With DFT-PBEsol, we obtain for Na4Zn2FeCuF12 (Cm) a mean distance from Fe to its 6 nearest neighbours of 2.025 Å and a mean distance from Cu to its 6 nearest neighbours of 2.098 Å.